First-principles data

Compound	Symmetry	Method	Mean distance from Al to its 2 nearest neighbours [Å]
monoclinic MnAlB	C2/m, #12	r2SCAN	2.165